Simulation summary

formula	case	method	remark	result
a Si dangling bond (backed by two C and one O) near the interface of SiO2 on 3C-SiC(001)	0.7 Å into the 3C-SiC from interface 1, total charge 0, reaction: Si• + H2 → Si-H + H	HSE06 + transition-state theory with a kT/h prefactor	one path at one site in one model; this method missed its lab check	log10 of the ZPE-corrected forward rate constant in s⁻¹ at 125 °C 5.5; log10 of the ZPE-corrected forward rate constant in s⁻¹ at 400 °C 8.7
periclase (MgO)	lithium-vacancy pair (Li_Mg–Vac_O), charge 0, spin 1/2, about C4v symmetry, nucleus: Mg with 5 O at 2.03 to 2.09 Å, with the most spin	PBEsol on HSE06 geometries	the isotropic part lacks core polarization	isotropic hyperfine constant a(²⁵Mg) -17.5 MHz; b(²⁵Mg) = (A∥ − a)/2 -1.62 MHz
2×1-reconstructed Si(001) with rebonded SB steps and no spectator adsorbates	reaction GeH3* → GeH2* + H* (decomposition of an adsorbed fragment; the group's H moves to a surface Si atom that is two bonds from its site, and its Ge atom bonds to a surface Si atom that is bonded to its site) at two neighbouring rebonded atoms at a step's foot (Si-GeH3 and Si-H), 4.73 nm² cell	rev-vdW-DF2//r2SCAN+rVV10	not checked against measurements; a bare dimer is flat rather than buckled in some state; its electronic state is in doubt; the steps were kept buckled, though a level form with spins is lower in some methods	energy change of the reaction -0.64 eV
NH3-assisted hydrolysis of the Si–H bond of the silicon cluster model Si(SiH3)2(OH)-H in aqueous solution	3 further explicit waters, etchant at 1 mol/L, associative path	LC-ωPBE-D3(BJ)/SMD//B3LYP-D4	this method missed its lab check; rough, as its top isn't a saddle	overall free-energy barrier ΔG‡ (25 °C, largest climb from the reactants or any earlier minimum) 73.2 kJ/mol; decadic logarithm of the Eyring–Polanyi rate per bond in s⁻¹ at 25 °C with etchant at 1 mol dm⁻³ 0.0